DFT results

| formula | symmetry | method | computed energy band gap [eV] |
|---|---|---|---|
| Ce2 O4 Sr1 | Pnma, #62 | r²SCAN | 0.21 |